{"formula": "N,F-codoped tetragonal Hf0.5Zr0.5O2 (P42/nmc) with anion-site fractions of 3.12% N and 3.12% F", "case": "cell and ions relaxed to zero stress, single Hf16Zr16O60N2F2 SQS cell", "xc": "PBEsol", "remark": "the same calculation in r2SCAN+rVV10 missed its lab check; the tetragonal cell is distorted, and is tetragonal only on average", "one third of the trace of the static dielectric tensor at fixed strain": 43.0, "smallest eigenvalue of the static εr tensor at zero strain change": 21.0, "intermediate principal clamped static permittivity ε^S": 44.5, "highest principal static relative permittivity at constant strain": 63.4}